{"compound": "HfZrO4", "space_group": "Pc", "system": "Al on Zr's site next to La on Zr's site, polar orthorhombic phase, Hf and Zr in alternate (001) planes, charge -1, spin 1/2, about C1 symmetry, nucleus: Hf with 7 O at 2.05 to 2.30 Å, 2.14 Å from the atom with the most spin", "method": "HSE", "remark": "this charge is never the stable one; the isotropic part lacks core polarization", "¹⁷⁷Hf principal hyperfine coupling constant (smallest in magnitude) [MHz]": 3.18, "hafnium-177 hyperfine interaction tensor eigenvalue with the middle absolute value [MHz]": 3.80, "largest-magnitude principal value of the ¹⁷⁷Hf hyperfine tensor [MHz]": 12.8}
{"compound": "gaseous SnMe(OH)3", "system": "name: trihydroxo(methyl)tin", "method": "binary-encounter-Bethe (BEB) theory on G0W0 levels//ωB97X-D3(BJ)", "remark": "not checked against measurements", "⟨σ_ion v⟩ for Maxwellian electrons at kT_e = 2 eV [m³/s]": 1.7e-16, "⟨σ_ion v⟩ for Maxwellian electrons at kT_e = 3 eV [m³/s]": 1.7e-15, "⟨σ_ion v⟩ for Maxwellian electrons at kT_e = 5 eV [m³/s]": 1.3e-14, "⟨σ_ion v⟩ for Maxwellian electrons at kT_e = 10 eV [m³/s]": 7.8e-14}
{"compound": "an extra Sb atom in hydrogenated amorphous silicon carbide (SiC:H) with 42% H", "system": "charge +1, mean over cells' lowest sites", "method": "r²SCAN", "remark": "this method missed its lab check; the glass is a bond-switching model", "d_min(Sb–X), X = any neighbouring atom [angstrom]": 1.82}
{"compound": "single Zr adatom on the Ru(10-10) surface", "method": "transition-state theory on PBEsol", "remark": "the same calculation in r2SCAN+rVV10 missed its lab check on barriers", "single-path hopping rate in the second most favorable direction at 25 °C [s⁻¹]": 1.8e-09, "single-path hopping rate in the second most favorable direction at 100 °C [s⁻¹]": 2.5e-05, "single-path hopping rate in the second most favorable direction at 250 °C [s⁻¹]": 1.3, "single-path hopping rate in the second most favorable direction at 400 °C [s⁻¹]": 570}